Calculated properties

At the PET-OMat-S+D3(BJ) (machine-learned potential) level, Al$_2$MoO$_6$ in P$\bar{3}$1m shows a lowest optical-branch frequency at the BZ center (negative for an imaginary mode) of 256.8 cm⁻¹.
At the PET-OMat-S (machine-learned potential) level, Cu3IrAl8 in Pm-3m shows a lowest optical-branch frequency at the BZ center (negative for an imaginary mode) of 122.0 cm⁻¹.
According to BLYP, IrIn$_2$ in Fm$\bar{3}$m has a lowest optical-branch frequency at the BZ center (negative for an imaginary mode) of 115.0 cm⁻¹.
At the PET-OMat-S (machine-learned potential) level, NaLiCrO$_4$ in I$\bar{4}$ shows a lowest optical-branch frequency at the BZ center (negative for an imaginary mode) of 114.3 cm⁻¹.
At the SevenNet-0 (machine-learned potential) level, Pd3Au8 in C2/m shows a lowest optical-branch frequency at the BZ center (negative for an imaginary mode) of 33.71 cm⁻¹.
At the MACE-MPA-0 (machine-learned potential) level, TaIrCo$_2$ in Amm2 shows a lowest optical-branch frequency at the BZ center (negative for an imaginary mode) of 79.34 cm⁻¹.
According to PET-OMAD-S (machine-learned potential), HfTaMo$_2$Ge$_2$ in P4mm has a lowest optical-branch frequency at the BZ center (negative for an imaginary mode) of 70.04 cm⁻¹.
At the GGA-PBEsol level, V$_3$NbFe$_2$ in P4/mmm shows a lowest optical-branch frequency at the BZ center (negative for an imaginary mode) of 104.0 cm⁻¹.
According to SevenNet-l3i5 (machine-learned potential), KAgO$_2$ in C2/m has a lowest optical-branch frequency at the BZ center (negative for an imaginary mode) of 82.94 cm⁻¹.
At the PET-OMat-S (machine-learned potential) level, WAu4 in R-3m shows a lowest optical-branch frequency at the BZ center (negative for an imaginary mode) of 29.67 cm⁻¹.
According to HSE, body-centered tetragonal NbO$_2$ in I4$_1$/a ((001) in-plane biaxial strain of -1%) has a lowest optical-branch frequency at the BZ center (negative for an imaginary mode) of 73.13 cm⁻¹.
At the PET-OMAD-S (machine-learned potential) level, Ga$_2$In$_4$P$_5$As in P3m1 shows a lowest optical-branch frequency at the BZ center (negative for an imaginary mode) of 33.07 cm⁻¹.
At the rev-vdW-DF2 level, Mo$_2$S$_2$SeTe in P3m1 (ε$_{biax}$ = -3% in the (0001) plane, all other strains zero) shows a lowest optical-branch frequency at the BZ center (negative for an imaginary mode) of 33.97 cm⁻¹.
According to SevenNet-l3i5 (machine-learned potential), SrNiSi$_2$ in Cmcm has a lowest optical-branch frequency at the BZ center (negative for an imaginary mode) of 41.49 cm⁻¹.
At the SevenNet-0 (machine-learned potential) level, CuLi$_2$InF$_6$ in R3 shows a lowest optical-branch frequency at the BZ center (negative for an imaginary mode) of 24.58 cm⁻¹.
According to MACE-MPA-0 (machine-learned potential), HfTiV$_2$Pd$_{12}$ in I4/mmm has a lowest optical-branch frequency at the BZ center (negative for an imaginary mode) of 62.63 cm⁻¹.
According to MACE-MPA-0 (machine-learned potential), Ag7AuAl2Sb in Cm has a lowest optical-branch frequency at the BZ center (negative for an imaginary mode) of 44.47 cm⁻¹.
At the GGA-PBEsol level, C15 ZrCo$_2$ ((001) in-plane biaxial strain of +1.5%) shows a lowest optical-branch frequency at the BZ center (negative for an imaginary mode) of 101.7 cm⁻¹.
At the PET-OMat-S (machine-learned potential) level, Ti$_4$WMn$_5$ in P4/mmm shows a lowest optical-branch frequency at the BZ center (negative for an imaginary mode) of 54.16 cm⁻¹.
At the PET-OMat-S (machine-learned potential) level, Ti$_4$CrMoNi$_2$ in P4/mmm shows a lowest optical-branch frequency at the BZ center (negative for an imaginary mode) of 88.57 cm⁻¹.
At the GGA-PBEsol level, SrRu$_2$Sn$_2$ in I4/mmm shows a lowest optical-branch frequency at the BZ center (negative for an imaginary mode) of 65.43 cm⁻¹.
According to WC, PdTe in Fm$\bar{3}$m ((001) in-plane biaxial strain of +1.5%) has a lowest optical-branch frequency at the BZ center (negative for an imaginary mode) of 123.7 cm⁻¹.
According to r²SCAN, a two-dimensional (2D) nanosheet of SnSe (in-plane ε$_{xx}$ = ε$_{yy}$ = +1.5%) (remark: doubtful: it relaxed to a cell whose proportions differ from the given one's by over 8%) has a lowest optical-branch frequency at the BZ center (negative for an imaginary mode) of 55.26 cm⁻¹.
According to SevenNet-l3i5 (machine-learned potential), Ta$_2$IrO$_6$ in P$\bar{3}$m1 has a lowest optical-branch frequency at the BZ center (negative for an imaginary mode) of 76.43 cm⁻¹.
According to PET-OMat-S (machine-learned potential), CoNi$_4$Au$_3$ in Cmmm has a lowest optical-branch frequency at the BZ center (negative for an imaginary mode) of 62.26 cm⁻¹.
According to HSE12s, Rh$_7$Zn in Fm$\bar{3}$m has a lowest optical-branch frequency at the BZ center (negative for an imaginary mode) of 120.9 cm⁻¹.
At the MACE-MPA-0 (machine-learned potential) level, Li$_2$CuPS$_4$ in I$\bar{4}$2m shows a lowest optical-branch frequency at the BZ center (negative for an imaginary mode) of 90.15 cm⁻¹.
At the EAM (force field) level, Ta$_4$W$_2$Mo$_3$ in P$\bar{3}$m1 shows a lowest optical-branch frequency at the BZ center (negative for an imaginary mode) of 85.40 cm⁻¹.
According to rVV10, C6H6N2OS2 in P21 (at 1 GPa) has a lowest optical-branch frequency at the BZ center (negative for an imaginary mode) of 59.90 cm⁻¹.
According to HSE, TiPt$_3$Li$_2$ in Cmmm has a lowest optical-branch frequency at the BZ center (negative for an imaginary mode) of 82.57 cm⁻¹.
At the r2SCAN+D3(BJ) level, C$_6$H$_8$O$_2$ in C2/c (P = 2 GPa) shows a lowest optical-branch frequency at the BZ center (negative for an imaginary mode) of 54.24 cm⁻¹.
According to DFT-LDA, CoAu$_3$Al$_4$ in P$\bar{3}$m1 has a lowest optical-branch frequency at the BZ center (negative for an imaginary mode) of 68.87 cm⁻¹.